[LAK] PbCdSnTe4 (space group R3m) (remark: doubtful: it includes the strain energy of another functional's geometry): formation energy = -0.14 eV/atom
[GGA-PBEsol] cubic perovskite O3SrV, -1.2% biaxial strain in the (110) plane: net magnetic moment μ = 0.00 μB/atom
[GGA-PBE] C2MgNb (space group P4/mmm): average DOS within approximately ±0.2 eV of the Fermi level = 0.486 states/eV per atom, average Fermi velocity = 4.634 10⁵ m/s
[PBE0@PBE] β-germanium nitride (space group P6_3/m), +1% biaxial strain in the (0001) plane: calculated band gap = 3.63 eV